crystal	space group	system	method	phononic part of the thermal conductivity for heat flow along the crystallographic a axis [W/(m K)]	κ_L along b [W/(m K)]	κ_L along c [W/(m K)]
MgGa2GeO6	C2/c	temperature: 300 K	r2SCAN	3.7	2.9	3.4